First-principles data

Crystal & Symmetry & Functional & Result \\
\hline
LaYO2Te & I4mm & r2SCAN & rms displacement of La along c at 298 K 0.081 Å; root mean square atomic displacement (La, ⊥ c, 298 K) 0.074 Å; rms displacement of Y along c at 298 K 0.081 Å; root mean square atomic displacement (Y, ⊥ c, 298 K) 0.079 Å; rms displacement of O along c at 298 K 0.095 Å; root mean square atomic displacement (O, ⊥ c, 298 K) 0.078 Å \\
CaMg6VO8 & P4/mmm & r2SCAN+U & rms displacement of Ca along c at 298 K 0.062 Å; root mean square atomic displacement (Ca, ⊥ c, 298 K) 0.054 Å; rms displacement of Mg along c at 298 K 0.065 Å; root mean square atomic displacement (Mg, ⊥ c, 298 K) 0.071 Å; rms displacement of V along c at 298 K 0.058 Å; root mean square atomic displacement (V, ⊥ c, 298 K) 0.055 Å \\
La₃Ni₂B₂N₃ & I4/mmm, tetragonal & r2SCAN & rms displacement of La along c at 298 K 0.069 Å; root mean square atomic displacement (La, ⊥ c, 298 K) 0.067 Å; rms displacement of Ni along c at 298 K 0.068 Å; root mean square atomic displacement (Ni, ⊥ c, 298 K) 0.073 Å; rms displacement of B along c at 298 K 0.074 Å; root mean square atomic displacement (B, ⊥ c, 298 K) 0.078 Å \\
K3BS3 & P21/c & r2SCAN+rVV10 & rms displacement u_rms of K along [100] at T = 298 K 0.168 Å; b-axis RMS displacement of K at 298 K 0.152 Å; rms displacement of K along c at 298 K 0.162 Å; rms displacement u_rms of B along [100] at T = 298 K 0.131 Å; b-axis RMS displacement of B at 298 K 0.120 Å; rms displacement of B along c at 298 K 0.124 Å \\
La₃BS₆ & Cmc2₁, orthorhombic & r2SCAN & rms displacement u_rms of S along [100] at T = 298 K 0.100 Å; b-axis RMS displacement of S at 298 K 0.104 Å; rms displacement of S along c at 298 K 0.096 Å \\
PbSnTe₂ & R3̄m, rhombohedral & r2SCAN+rVV10 & rms displacement of Pb along c at 298 K 0.139 Å; root mean square atomic displacement (Pb, ⊥ c, 298 K) 0.135 Å; rms displacement of Sn along c at 298 K 0.136 Å; root mean square atomic displacement (Sn, ⊥ c, 298 K) 0.141 Å; rms displacement of Te along c at 298 K 0.106 Å; root mean square atomic displacement (Te, ⊥ c, 298 K) 0.106 Å \\
Ca₂PtAlO₆ & P2₁/c, monoclinic & r2SCAN & rms displacement u_rms of Al along [100] at T = 298 K 0.062 Å; b-axis RMS displacement of Al at 298 K 0.062 Å; rms displacement of Al along c at 298 K 0.061 Å; rms displacement u_rms of O along [100] at T = 298 K 0.074 Å; b-axis RMS displacement of O at 298 K 0.076 Å; rms displacement of O along c at 298 K 0.075 Å \\
La3AuGeSe7 & P63 & r2SCAN+rVV10 & rms displacement of La along c at 298 K 0.092 Å; root mean square atomic displacement (La, ⊥ c, 298 K) 0.091 Å; rms displacement of Au along c at 298 K 0.113 Å; root mean square atomic displacement (Au, ⊥ c, 298 K) 0.107 Å; rms displacement of Ge along c at 298 K 0.081 Å; root mean square atomic displacement (Ge, ⊥ c, 298 K) 0.095 Å \\
Co3TeO8 & P63mc & r2SCAN+U & rms displacement of Co along c at 298 K 0.056 Å; root mean square atomic displacement (Co, ⊥ c, 298 K) 0.051 Å; rms displacement of Te along c at 298 K 0.047 Å; root mean square atomic displacement (Te, ⊥ c, 298 K) 0.052 Å; rms displacement of O along c at 298 K 0.069 Å; root mean square atomic displacement (O, ⊥ c, 298 K) 0.064 Å \\
RbCdBr₃ & Pnma, orthorhombic & r2SCAN+rVV10 & rms displacement u_rms of Br along [100] at T = 298 K 0.149 Å; b-axis RMS displacement of Br at 298 K 0.143 Å; rms displacement of Br along c at 298 K 0.141 Å \\
YSeF & P2₁/m, monoclinic & r2SCAN & rms displacement u_rms of F along [100] at T = 298 K 0.156 Å; b-axis RMS displacement of F at 298 K 0.091 Å; rms displacement of F along c at 298 K 0.115 Å \\
Ba₂MgBiSb & Cmc2₁, orthorhombic & r2SCAN+rVV10 & rms displacement u_rms of Ba along [100] at T = 298 K 0.113 Å; b-axis RMS displacement of Ba at 298 K 0.126 Å; rms displacement of Ba along c at 298 K 0.137 Å; rms displacement u_rms of Mg along [100] at T = 298 K 0.110 Å; b-axis RMS displacement of Mg at 298 K 0.127 Å; rms displacement of Mg along c at 298 K 0.136 Å \\